Computed values

Sc6Ru5Au (Immm); r²SCAN; shortest Sc–Ru distance 2.73 Å; shortest Sc–Au distance 2.84 Å
Au3Ge2Bi2 (C2/m, no. 12); r2SCAN+rVV10; shortest Au–Ge distance 2.61 Å; shortest Au–Bi distance 2.84 Å
ZrNiRuGa (F-43m, no. 216); r²SCAN; shortest Ni–Ga distance 2.68 Å; shortest Zr–Ni distance 2.68 Å; shortest Zr–Ru distance 2.68 Å
CaLa3Bi4 (Pm-3m, no. 221); r2SCAN+rVV10; shortest Ca–Bi distance 3.30 Å; shortest La–Bi distance 3.30 Å